Compound	Space group	Method	Largest longitudinal piezoelectric stress constant [C/m²]	Highest longitudinal piezoelectric charge constant d [pC/N]	Highest piezoelectric d constant for shear deformation [pC/N]	Magnitude of the hydrostatic piezoelectric strain constant [pC/N]	Highest longitudinal piezoelectric coefficient g [mV m/N]	max. coupling kt² [%]
CaAg₂SiSe₄	I222, no. 23	r2SCAN+rVV10 and r2SCAN	0.52	22.4	54.4	0.0	147	3.1
C₃H₅CdNO₂S	P2₁2₁2₁, no. 19	r2SCAN+rVV10 and r2SCAN	0.05	1.6	7.1	0.0	23.7	0.1
SrCuCoF₆	C2, no. 5	r2SCAN+U and HSE06	0.40	9.4	20.7	2.2	152	2.5
HfFeIrAl	F-43m	r2SCAN meta-GGA	0.44	1.7	2.9	0.0	4.5	0.1
defect chalcopyrite HgGa2Se4	I-4	r2SCAN+rVV10 and r2SCAN	0.31	5.3	9.4	0.0	47.8	1.1
IrAsS	Pca21	r2SCAN meta-GGA	0.13	0.4	0.8	0.5	2.5	0.0
TlErP₂Se₆	P2₁, no. 4	r2SCAN+rVV10 and r2SCAN	0.17	4.1	7.7	2.8	38.3	0.5
Ga2SbP	P-4m2	r2SCAN+rVV10 and r2SCAN	0.29	2.7	4.9	0.0	20.9	0.5
Mg₂HgTe₃	Cc, no. 9	r2SCAN+rVV10 and r2SCAN	0.16	4.2	7.2	0.2	45.9	0.4
half-Heusler VCoSn	F4̄3m, no. 216	r2SCAN meta-GGA	3.22	32.6	56.5	0.0	59.2	10.3
ordered Ba₀.₅Sr₀.₅Y₂O₄	Pmc2₁, no. 26	r2SCAN meta-GGA	0.24	1.9	3.0	0.5	10.2	0.2
wurtzite Ge₀.₅Si₀.₅	-	r2SCAN meta-GGA	0.02	0.1	0.2	0.0	1.2	0.0